Task: estimate the SevenNet-0 (machine-learned potential) result for ZnCdMg2O4 (P3m1, trigonal) (P3m1 order with 30% unlike pairs).
Answer: energy relative to the P3m1 ordering with 20% unlike pairs 2.943 meV/atom

Q: What does RPBE give for Pd2GeSi (P2_1/m, monoclinic)?
A: The N(E) within ~0.2 eV of EF is 0.281 states/eV per atom.

Q: What does PBEsol give for WTi2 (I4/mmm) (-0.75% biaxial strain in the (001) plane)?
A: The lattice parameter along the a axis is 3.167 Å, the unit-cell edge length c is 9.528 Å, the density is 9.713 g/cc, the mean NN distance is 2.681 Å, the smallest first-neighbour distance of tungsten is 2.681 Å and the longest W bond length in the first coordination shell is 2.681 Å.

Q: What does PBE give for Rb2Se5 (P2_12_12_1, orthorhombic) (on the lattice of Cs2Se5)?
A: The computed minimum direct energy gap is 1.008 eV.

Q: What does PBEsol give for AlY2Sc2N5 (R3m, rhombohedral) (+0.75% biaxial strain in the (0001) plane)?
A: The lattice parameter along the a axis is 3.256 Å, the unit-cell edge length c is 39.14 Å, the density is 5.057 g/cc, the mean NN distance is 2.262 Å, the smallest first-neighbour distance of nitrogen is 2.177 Å and the longest N bond length in the first coordination shell is 2.371 Å.

Task: estimate the r2SCAN result for cubic perovskite MnTlF3 (+0.75% uniaxial strain along [001]).
Answer: volume per atom 15.2 Å3/atom

Q: What does PBEsol give for SnMoO5 (Amm2)?
A: The volume per atom is 13.9 Å3/atom.

Task: estimate the PBEsol result for SrLi4Se2I2 (P4/mmm, tetragonal).
Answer: lattice parameter along the a axis 4.683 Å, unit-cell edge length c 11.25 Å, density 3.548 g/cc and mean NN distance 2.678 Å